{"formula": "alpha-germanium(II) sulfide", "case": "-2% uniaxial strain along [001]", "xc": "rev-vdW-DF2", "longest distance from Ge to its first shell of neighbours [Å]": 2.475, "mean transverse strain [%]": 0.536}
{"formula": "NbSi3C2Ge2", "sg": "Amm2, no. 38", "xc": "PBEsol", "longest distance from Ge to its first shell of neighbours [Å]": 2.571}
{"formula": "SnGeSSe", "sg": "Pmc21", "case": "+1% biaxial strain in the (001) plane", "xc": "rev-vdW-DF2", "longest distance from Ge to its first shell of neighbours [Å]": 2.581, "strain normal to the (001) plane [%]": -0.542}
{"formula": "SnSi7Ge8", "sg": "Cm, no. 8", "case": "-1.2% biaxial strain in the (100) plane", "xc": "PBE", "longest distance from Ge to its first shell of neighbours [Å]": 2.634, "strain normal to the (100) plane [%]": 0.451}
{"formula": "LaPt2GeSn", "sg": "Pmm2, no. 25", "case": "-3% uniaxial strain along [001]", "xc": "PBEsol", "longest distance from Ge to its first shell of neighbours [Å]": 2.601}
{"formula": "TiTaGe2", "sg": "Pmm2", "case": "-2% biaxial strain in the (100) plane", "xc": "PBEsol", "longest distance from Ge to its first shell of neighbours [Å]": 3.050, "strain normal to the (100) plane [%]": 3.129}
{"formula": "Pb7GeO8", "sg": "Cm", "case": "+2% biaxial strain in the (001) plane", "xc": "rev-vdW-DF2", "longest distance from Ge to its first shell of neighbours [Å]": 1.946, "strain normal to the (001) plane [%]": -1.960}
{"formula": "TiSi2-type titanium digermanide", "case": "-0.75% uniaxial strain along [010]", "xc": "PBEsol", "longest distance from Ge to its first shell of neighbours [Å]": 2.876, "mean transverse strain [%]": 0.063}
{"formula": "Mo2Ti2Si3Ge", "sg": "Pm, no. 6", "case": "-1% biaxial strain in the (001) plane", "xc": "PBEsol", "longest distance from Ge to its first shell of neighbours [Å]": 2.989, "strain normal to the (001) plane [%]": 0.916}
{"formula": "SnGe3O8", "sg": "Cmmm", "case": "+1.2% uniaxial strain along [010]", "xc": "PBEsol", "longest distance from Ge to its first shell of neighbours [Å]": 1.992, "mean transverse strain [%]": -0.106}
{"formula": "PdNiGe2", "sg": "Pmc21, no. 26", "case": "-0.75% uniaxial strain along [010]", "xc": "PBEsol", "longest distance from Ge to its first shell of neighbours [Å]": 2.877, "mean transverse strain [%]": 0.278}
{"formula": "C2GeSi", "sg": "C2/m", "case": "at 6 GPa", "xc": "PBE", "longest distance from Ge to its first shell of neighbours [Å]": 2.068, "change in volume [%]": -3.963}
{"formula": "GeSiO4", "sg": "Cmmm, no. 65", "case": "+3% biaxial strain in the (001) plane", "xc": "PBEsol", "longest distance from Ge to its first shell of neighbours [Å]": 2.004, "strain normal to the (001) plane [%]": -1.540}
{"formula": "Zn2SnGeN4", "sg": "Pc, no. 7", "case": "at 2.5 GPa", "xc": "PBE", "longest distance from Ge to its first shell of neighbours [Å]": 1.888, "change in volume [%]": -1.637}
{"formula": "MnGeO4", "sg": "Cmmm, no. 65", "case": "+1% biaxial strain in the (001) plane", "xc": "PBE", "longest distance from Ge to its first shell of neighbours [Å]": 1.975, "strain normal to the (001) plane [%]": -0.575}
{"formula": "Ge2Sb2Te5", "sg": "Cm", "case": "-1% biaxial strain in the (001) plane", "xc": "PBEsol", "longest distance from Ge to its first shell of neighbours [Å]": 3.208, "strain normal to the (001) plane [%]": 0.444}
{"formula": "Sn3GeO4", "sg": "P21", "case": "-1% biaxial strain in the (010) plane", "xc": "rev-vdW-DF2", "longest distance from Ge to its first shell of neighbours [Å]": 1.971, "strain normal to the (010) plane [%]": 0.103}
{"formula": "Ge2SiC", "sg": "Pmm2", "case": "+1% uniaxial strain along [010]", "xc": "PBE", "longest distance from Ge to its first shell of neighbours [Å]": 2.517, "mean transverse strain [%]": -0.230}
{"formula": "SnGe2Si3N8", "sg": "Pm, no. 6", "case": "-2% uniaxial strain along [001]", "xc": "PBE", "longest distance from Ge to its first shell of neighbours [Å]": 1.888, "mean transverse strain [%]": 0.549}
{"formula": "PtNiGe2", "sg": "Pmn21, no. 31", "case": "+0.5% biaxial strain in the (001) plane", "xc": "r2SCAN", "longest distance from Ge to its first shell of neighbours [Å]": 2.590, "strain normal to the (001) plane [%]": -0.590}
{"formula": "Na2CoGeO4", "sg": "Pmn21, no. 31", "case": "+2% biaxial strain in the (100) plane", "xc": "PBEsol", "longest distance from Ge to its first shell of neighbours [Å]": 1.797, "strain normal to the (100) plane [%]": -1.196}
{"formula": "TiNbGe2", "sg": "Cmmm, no. 65", "xc": "r2SCAN", "longest distance from Ge to its first shell of neighbours [Å]": 3.069}
{"formula": "SnSi3C2Ge2", "sg": "Cm, no. 8", "case": "-0.5% biaxial strain in the (010) plane", "xc": "PBE", "longest distance from Ge to its first shell of neighbours [Å]": 3.062, "strain normal to the (010) plane [%]": 0.157}
{"formula": "PbB2CGe", "sg": "Ima2", "case": "at 3 GPa", "xc": "PBEsol", "longest distance from Ge to its first shell of neighbours [Å]": 2.195, "change in volume [%]": -4.232}